Compound; Symmetry; System; Functional; Calculated smallest direct gap [eV]
Mg2Pb; Fm-3m; on the r2SCAN structure; LC-ωPBE; 4.25